Calculated properties

Compound & Case & Method & Remark & X-ray absorption onset E_onset at the O K edge (0.25 Mb criterion) [eV] & Center of mass of the O K-edge XAS spectrum between 528 and 548 eV [eV] & E_peak of the O K-edge absorption (single peak) [eV] \\
\hline
underdense amorphous InGaZnO4 of density 5.24 g/cm³ & O atom (of a hydroxyl; neighbours In at 2.11 Å (which has 5 O), Zn at 2.17 Å (4 O), Zn at 2.19 Å (4 O); H at 0.973 Å; 0.97 Å from the defect) at interstitial H (charge +1; as a hydroxyl; nearest metals In at 2.6 Å, Zn at 2.7 Å, Zn at 2.7 Å, Zn at 2.7 Å and Ga at 3.3 Å), broadening width 1 eV, energies corrected to reproduce the experimental peak in ZnO & r²SCAN with half a core hole & such values missed their lab check; a learned potential made the glass & 533.21 & 539.76 & 538.3 \\